Task: estimate the r²SCAN result for a statistically disordered mixed crystal of YxZr1−xB2 (x = 0.25) in P6/mmm.
Answer: mean nearest neighbour distances (Y–B) 2.61 Å and mean nearest neighbour distances (Zr–B) 2.58 Å

Q: What does HSE give for fluorine replacing tellurium in Cd3Te2Se in Cc (on the 4a site, fractional coordinates 0.38, 0.25, 0.64) (remark: further charges may be stable)?
A: The transition level above valence band (+1/-1) is 1.45 eV and the transition level below conduction band (+1/-1) is 0.02 eV.

Q: What does HSE give for boron replacing silicon next to the silicon vacancy in zinc-blende SiGe (ordered alloy phase) (remark: B_Si–v_Si(-3) can rearrange into a lower defect; B_Si–v_Si can rearrange into a lower defect)?
A: The transition level above valence band (-2/-3) is 1.00 eV and the transition level below conduction band (-2/-3) is 0.09 eV.

Q: What does r2SCAN+U give for NbCrCa2O6 in P2_1/c?
A: The volume is 11.5 Å³/atom.